Simulation summary

## ordered Ga0.5Al0.5P0.25Sb0.75 in No. 38
r2SCAN+D4 results
formation enthalpy: -0.3 eV per atom

## NaLi2Au3C6 in R32
LDA results
formation enthalpy: 0.5 eV per atom

## AlInS2Se in Cc
r2SCAN results
orientationally averaged electronic relative permittivity εr,∞: 4.628
directionally averaged long-wavelength refractive index: 2.151

## ZnIn3PTe2Se2 in No. 1
PET-MAD-S 1.6 (machine-learned potential) results
isotropic aggregate VS: 1.931 km s⁻¹
Debye temperature from elastic constants: 206.3 K

## LaW2Al4 in No. 139
OFR2 results
average volume per atom: 18 Å^3/atom

## PdCuGa2 in No. 123
HSE06 results
formation enthalpy: -0.4 eV per atom

## ordered LiMg0.5Zn0.5Sb in No. 115
SOGGA results
Debye temperature from elastic constants: 293.4 K

## LaSeF (lanthanum fluoride selenide) in No. 166
SevenNet-0 (machine-learned potential) results
average volume per atom: 25 Å^3/atom

## MgCdZnMoO6 in No. 146
r2SCAN+D3(BJ)-ATM results
εs: 24

## ordered Sr0.75Ca0.25Se in No. 65
PET-OMat-S+D3(BJ) (machine-learned potential) results
average volume per atom: 29 Å^3/atom

## RbSnSb in No. 156
PBEsol results
Voigt–Reuss–Hill shear modulus: 12.45 GPa
VRH-averaged elastic modulus E: 31.65 GPa
elastic stiffness coefficient c11: 47.96 GPa
elastic stiffness coefficient c12: 14.26 GPa
elastic stiffness coefficient c13: 14.78 GPa

## MnSnF6 in P-1
r2SCAN results
net spin moment: 0.0 μ_B/atom